DFT results

We ran HSE on a disordered solid solution of BaZr₀.₇Si₀.₃(PO₄)₂ (C2/m) and found that its calculated SOC-corrected band gap is 6.16 eV, its calculated minimum direct band gap is 6.22 eV and its calculated band-gap bowing is 1.78 eV.
We ran HSE on a disordered solid solution of Mg₀.₉₃₈Zn₀.₀₆₂O (Fm3̄m) and found that its calculated SOC-corrected band gap is 6.06 eV.
When a disordered solid solution of Cu₂CdSnTeS₃ (I4̄2m) is calculated with HSE, the calculated SOC-corrected band gap is 0.86 eV, the calculated band-gap bowing is 0.54 eV and the SOC-corrected bandgap bowing parameter is 0.34 eV.
We ran HSE on a disordered solid solution of Ba₀.₆₃₁Sr₀.₃₆₉O (Fm3̄m) and found that its calculated SOC-corrected band gap is 3.65 eV and its calculated band-gap bowing is 0.89 eV.
When a disordered solid solution of MoS₀.₅Te₁.₅ (P6₃/mmc) is calculated with HSE, the calculated SOC-corrected band gap is 1.24 eV, the calculated minimum direct band gap is 1.67 eV and the calculated band-gap bowing is 0.29 eV.
When a disordered solid solution of Al₁.₅As₀.₅O₃ (R3̄c) is calculated with HSE (remark: The cell didn't keep the structure that is given, since its atoms moved up to 2.2 Å from their sites, so its values are those of a distorted form), the calculated SOC-corrected band gap is 3.72 eV.
When a disordered solid solution of Ba₀.₄₉₂Ca₀.₅₀₈O (Fm3̄m) is calculated with HSE, the calculated SOC-corrected band gap is 3.87 eV.
We ran HSE on a disordered solid solution of MgTi₀.₂₅Ge₀.₇₅O₃ (R3̄) and found that its calculated SOC-corrected band gap is 5.42 eV.
We ran HSE on a disordered solid solution of Sc₀.₁₂₅Bi₀.₈₇₅VO₄ (I4₁/amd) and found that its calculated SOC-corrected band gap is 3.65 eV, its calculated band-gap bowing is 1.10 eV and its SOC-corrected bandgap bowing parameter is 1.22 eV.
We ran HSE on a random alloy of Sc2Te1.125Se1.875 (Fddd) and found that its calculated SOC-corrected band gap is 0.76 eV, its calculated minimum direct band gap is 0.98 eV, its calculated band-gap bowing is 0.46 eV and its SOC-corrected bandgap bowing parameter is 0.52 eV.
When a disordered solid solution of CdGeAs₀.₇₅P₁.₂₅ (I4̄2d) is calculated with HSE, the calculated SOC-corrected band gap is 1.22 eV and the calculated band-gap bowing is 0.20 eV.
We ran HSE on a random alloy of Sc2Te1.5Se1.5 (Fddd) and found that its calculated SOC-corrected band gap is 0.62 eV, its calculated minimum direct band gap is 0.87 eV and its calculated band-gap bowing is 0.54 eV.
We ran HSE on a disordered solid solution of ZrO₁.₉₃₈Te₀.₀₆₂ (P2₁/c) (remark: The cell didn't keep the structure that is given, since its atoms moved up to 0.9 Å from their sites, so its values are those of a distorted form) and found that its calculated SOC-corrected band gap is 3.26 eV.
We ran HSE on a disordered solid solution of Ga₀.₉₃₃B₀.₀₆₇N (P6₃mc) and found that its calculated SOC-corrected band gap is 3.39 eV and its calculated band-gap bowing is 4.36 eV.
We ran HSE on a random alloy of Sc1.958Al0.042O3 (Ia-3) and found that its calculated SOC-corrected band gap is 5.69 eV and its calculated band-gap bowing is 1.54 eV.
We ran HSE on a disordered solid solution of Cu₀.₆₅Ag₀.₃₅InTe₂ (I4̄2d) and found that its calculated SOC-corrected band gap is 0.82 eV and its calculated band-gap bowing is 0.06 eV.